DFT results

Calculations on the reaction Hf(NMe2)4 → C8H23HfN4* + H* (by C-H scission; Hf(NMe2)4 = tetrakis(dimethylamido)hafnium) at a full inhibitor layer of methoxytrimethylsilane (bound by SiMe3(OMe) → SiC4H11O* + ½ H2; 2.5 per nm²), less one molecule per cell, on clean Ru(0001) surface (A = 1.57 nm² per cell) with r2SCAN+rVV10 (remark: an unconfirmed saddle; the inhibitors move aside, over an unknown barrier) yield a Bader atomic charge of the Ru atom taking part in the reaction, at the transition state of 0.06 e, a Bader atomic charge of the C atom taking part in the reaction, at the transition state of 0.24 e and a Bader atomic charge of the H atom taking part in the reaction, at the transition state of -0.01 e.
Calculations on the etch step *AlF + HCl(g) → *AlF-Cl + H (on 1 O) (HCl splitting its H-Cl bond) on amorphous Al2O3 with 7.2 F per nm² (at a site with one Al that starts bonded to F at 1.78, O at 1.80, O at 1.88, O at 1.88 and O at 1.88 Å, 1.11 nm² cell) with HSE06-D3(BJ)//r2SCAN+rVV10 (remark: not checked against measurements; a surface atom is also pulled from its site; one patch of a glass that a learned potential made; one site of one small amorphous model; the surface is metastable, as it has a lower form) yield a ΔE (separated reactants → product) of -1.14 eV.
With DFT-r2SCAN, we obtain for an O atom (bonded to 2 Ga and 1 Zn; 2.29 Å from the defect) at interstitial H (charge -1; as a hydroxyl; nearest metals Zn at 2.5 Å, Ga at 2.7 Å, Ga at 2.8 Å, Zn at 2.8 Å and In at 2.9 Å) in amorphous InGaZnO4 quenched at 3 K/ps (remark: such values missed their lab check; a learned potential made the glass; metals trap two of the electrons, and in HSE06 such forms are almost never as stable as charge +1) a ¹⁷O quadrupolar coupling constant C_Q of 4.87 MHz and an EFG asymmetry parameter η of 0.38.
With DFT-r2SCAN, we obtain for Al-doped 4H-SiC (P6₃mc, 3.0×10²¹ cm⁻³, 6.25% of Si sites substituted) (periodic neutral impurity centers of 3m symmetry, hexagonal site with a first shell of 4 C, pristine r2SCAN lattice vectors, non-SOC calculation) (remark: not checked against measurements; another form is close in energy, and other methods may prefer it) a valence band edge shift due to doping (lowest split component) of -0.363 eV, a spectral weight in the lowest-energy level arising from valence band edge splitting of 21 %, an energy shift upon doping of the second-lowest component of the split valence band maximum of 0.218 eV and a spectral weight carried by the second-lowest component of the split valence band maximum of 78 %.
Calculations on atomic fluorine adsorbed on the clean (110) facet of Nb (adsorbate loading of 0.81 per nm²) with rev-vdW-DF2 yield a minimum F-Nb distance between adsorbate F and surface Nb of 2.24 Å.
With r2SCAN+rVV10, we obtain for Si(100)-(2×1):H (one H on each dimer atom) after adsorbing 2.5 HF per nm² (surface area of 1.18 nm² per cell) (remark: a rebuilt layer, which a real surface needn't reach) a mean Bader charge per added fluorine atom bonded to 1 Si of -0.88 e and an average F–Si bond length of added F bonded to 1 Si of 1.589 Å.
Calculations on the gas-phase reaction Ir(MeCp)(cod) → Ir(MeCp) + cod (cod: 1,5-cyclooctadiene) with ωB97M(2)//PBE0-D3(BJ) (remark: not checked against measurements) yield a bond dissociation enthalpy (BDE) at 298 K of 536.9 kJ mol⁻¹.
Calculations on GaCl3 on a (2×2)-O overlayer at fcc hollows on Ir(111), θ_O = 1/4 ML (intact molecule, surface coverage 0.98 nm^-2) with vdW-DF2 (remark: at best metastable, as a reacted form is lower in r2SCAN+rVV10) yield a minimum Ga-O distance between adsorbate Ga and surface O of 1.99 Å.